Computed values

Crystal & Case & Functional & Remark & F 1s binding energy (referenced to the vacuum level of the adsorbate-free surface, calibrated to one measured line) [eV] \\
\hline
α-cristobalite SiO$_2$(101) surface with 4.9 single silanol groups per nm² & F atom (bonded to Al; accepting 2 H bonds from O) of intact adsorbed AlMe2F, coverage 0.61 per nm² & HSE06 ΔSCF on r2SCAN+rVV10 geometries & its lab check passed, but had no case like this & 691.06 \\
hydroxylated monoclinic HfO2(-111), with 2.3 terminal OH and 2.3 bridging OH per nm² & F atom (in F5W; bonded to W; F-W 1.85 Å) of the adsorbed product of the step O-H* + WF6 → O-WF5* + HF, coverage 0.76 per nm² & HSE06 ΔSCF on r2SCAN+rVV10 geometries & its lab check passed, but had no case like this; the product may have lower forms & 689.84 \\
amorphous Al$_2$O$_3$ surface at a coverage of 7.2 F atoms per nm² & surface F atom (bonded to Al, and to Ga of the adsorbate; 0.5 Å below the adsorbate-free surface's top heavy atom) beside reacted GaMe3 (split into C2H6Ga (on F) and CH3 (on Al)), coverage 0.90 per nm² & PBEsol ΔSCF on r2SCAN+rVV10 geometries & its lab check passed, but had no case like this; one small patch, and a learned potential made the glass; the surface is metastable, as it has a lower form; other products may be lower & 692.84 \\